Calculated properties

When HfI4 adsorbed on a full inhibitor layer of (dimethylamino)trimethylsilane (bound by SiMe3(NMe2) + H* → SiC3H9* + C2H7N; 2.5 per nm²) on amorphous HfO2 with 6.7 OH per nm² (1.19 nm² cell) is calculated with rev-vdW-DF2//r²SCAN+rVV10 (remark: not checked against measurements; one patch of a glass that a learned potential made), the molecular adsorption energy (negative if bound) is -0.54 eV.

We ran r²SCAN+rVV10//rev-vdW-DF2 on the reaction 5 Nb(CH3O)5(g) + 3 SiHCl3(g) → Nb5Si3(s) + 25 CO(g) + 69/2 H2(g) + 9 HCl(g) (remark: this method missed its lab check, putting depositions too far uphill) and found that its electronic reaction energy is 63.07 eV, its reaction free energy with each gas at 1 bar (200 °C) is 16.02 eV, its reaction free energy with each gas at 1 bar (300 °C) is 8.15 eV and its reaction free energy with each gas at 1 bar (400 °C) is 0.24 eV.

We ran r²SCAN (VASP) on Si-site In at the (111) ESF in Si [Fd-3m] (0 charge state, its own carrier present, heavy-doping regime) (remark: not checked against measurements) and found that its segregation energy (on the site nearest the fault plane, negative if bound) is -0.092 eV and its segregation energy (on the lowest site near the fault, negative if bound) is -0.126 eV.

When the aqueous equilibrium [Zr(OH)2(H2O)6]²⁺ + C2H5NO2 ⇌ [Zr(C2H5NO2)(OH)2(H2O)4]²⁺ + 2 H2O (ligand, in any protonation state: glycinate) is calculated with ωB97M-V/C-PCM//B3LYP-D4 with no outer waters (remark: not checked against measurements, and ωB97M-V/SMD's mean absolute error on binding constants is 8.1 log units), the log10 of the equilibrium constant at 25 °C is 11.1.